Simulation summary

tetragonal Cu2ScO4 (I4_1/a) by r²SCAN -> electron mass (in the ab plane) 1.6 m_e, electron mass (along c) 3.0 m_e
Li4RhTiO6 (C2) by r²SCAN -> electron mass (along b) 8.4 m_e, electron mass (along a) 10 m_e